Computed values

With PET-OMat-S (machine-learned potential), we obtain for CrFePt2 (space group #119) a ΔE$_{f}$ of -0.19 eV atom⁻¹.
With DFT-LDA, we obtain for tetragonal zircon BiVO4 (space group I41/amd) a ΔE$_{f}$ of -2.25 eV atom⁻¹.
Calculations on Cd$_{5}$Se$_{4}$Te (space group R3m, no. 160) with r²SCAN yield a volume per atom of 30.1 Å³ per atom.
With PET-OMat-S (machine-learned potential), we obtain for HfLu$_{3}$Pd$_{4}$ (space group Cm, no. 8) (uniaxially strained by +1.6% along [001], zero transverse strain) (remark: without LO-TO splitting) a maximum zone-center phonon frequency (no LO-TO splitting) of 147 1/cm.
With GGA-PBEsol, we obtain for Al$_{3}$As$_{5}$B$_{2}$ (space group R3m, no. 160) (in the unit cell of Al$_{3}$B$_{2}$P$_{5}$) a calculated band gap of 0.24 eV.
Calculations on Co$_{2}$La$_{2}$O$_{3}$S$_{2}$ (space group I4/mmm, no. 139) with mBEEF (remark: not the ground state) yield a ΔE$_{f}$ of -2.24 eV atom⁻¹.
Calculations on Mg$_{2}$SiSn (space group I4/mmm, no. 139) with r2SCAN+D3(BJ) yield a volume per atom of 19.9 Å³ per atom.
Calculations on IrLaScSr$_{2}$ (space group P4/mmm, no. 123) with GGA-PBEsol yield a lowest ω$_{opt}$(Γ) (< 0 if imaginary) of 51.70 1/cm.